DFT results

## amorphous InGaZnO4 generated with a cooling rate of 270 K/ps, Ga atom (bonded to 5 O; 3.59 Å from the defect) at interstitial H (charge -1; as H on metal; nearest metals Zn at 1.6 Å, In at 1.9 Å, Zn at 2.9 Å, In at 3.1 Å and Ga at 3.2 Å)
r²SCAN results
remark: not checked against measurements; a learned potential made the glass; usually not the lowest form at this charge; without the cell's charged background, about 0.2 eV higher per unit of positive charge; with the core hole its sign may differ
initial-state ΔBE(Ga 1s) vs. the Ga mean in the defect-free film: -0.34 eV
initial-state chemical shift of the Ga 1s XPS binding energy from the same atom's defect-free value: -0.01 eV